C3H10Mn2N2Se2 (Cmc21)
functional: r2SCAN+rVV10 and HSE06
remark: signs depend on the cell's orientation
piezoelectric matrix element e15 (stress-charge form): -0.05 C/m2
piezoelectric matrix element e24 (stress-charge form): -0.03 C/m2
piezoelectric matrix element e31 (stress-charge form): -0.02 C/m2
piezoelectric matrix element e32 (stress-charge form): 0.00 C/m2
piezoelectric matrix element e33 (stress-charge form): -0.30 C/m2

InAl₂N₃ (Cmc2₁), evaluated at temperature T = 600 K
functional: DFT-r2SCAN
cutoff frequency for 50% of the phonon heat transport: 72 cm⁻¹
cutoff frequency for 90% of the phonon heat transport: 307 cm⁻¹

TbPdAs (Pnma)
functional: r2SCAN with spin–orbit coupling
remark: The undoped crystal's own electrons and holes change the coefficient by 10 μV/K or more up to 10¹⁹ per cm³ at 300 K, up to 10²⁰ at 600 K and up to 10²⁰ at 900 K, and the second set's often at heavier doping and lower temperature too. Those values, of which some even have their sign reversed, hang on the overlap, and on giving electrons and holes the same relaxation time. r2SCAN can close a real gap. In the DFT code and without spin-orbit coupling, HSE06 gives these bands no gap
conductivity-to-relaxation-time ratio (undoped, c direction, 300 K): 2.7 ×10¹⁸ per Ω m s
conductivity-to-relaxation-time ratio (undoped, c direction, 600 K): 6.6 ×10¹⁸ per Ω m s
conductivity-to-relaxation-time ratio (undoped, c direction, 900 K): 11 ×10¹⁸ per Ω m s

chalcopyrite BeSnP₂
functional: DFT-r2SCAN
conduction band edge slope dE_c/dT at 300 K with fixed lattice parameters: -0.17 meV/K
fixed-lattice zero-point renormalisation of the conduction band edge: -44 meV
CBM renormalization at 300 K without thermal expansion: -75 meV

MgFeGaO4 (Imma), at 300 K
functional: r2SCAN+U
lattice thermal conductivity: 21 W/(m·K)
lattice thermal conductivity κ_l in the absence of isotopic disorder: 21 W/(m·K)
lattice thermal conductivity at a crystallite size of 100 nm: 9.0 W/(m·K)
lattice thermal diffusivity (D_lat): 7.2 mm²/s
volumetric specific heat at constant volume: 2.93 MJ/(m³ K)
heat-capacity-weighted anharmonic phonon linewidth as a percentage of frequency: 1.6

AlPS₄ (P4̄2c), evaluated at temperature T = 600 K
functional: r2SCAN+rVV10
cubic anharmonic force as a percentage of the harmonic force at classical thermal displacements: 22
four-phonon share of heat-carrying phonon scattering in per cent: 31
coherence contribution to lattice thermal conductivity in percent: 15

AgScTe₂ (P4̄2₁m)
functional: r2SCAN+rVV10
specific isochoric heat capacity c_v at T = 298 K: 0.237 kJ/(kg K)

AgInGeS₄ (I4̄)
functional: r2SCAN+rVV10 and r2SCAN
Raman shift Δν̃ of the most intense peak: 283 cm⁻¹
percent area of the most intense Raman band: 50
scattering efficiency of the most intense Raman band: 2800 ×10⁻⁹ per cm per sr
spectrally integrated Raman efficiency (all bands): 5500 ×10⁻⁹ per cm per sr
directionally averaged high-frequency permittivity: 5.75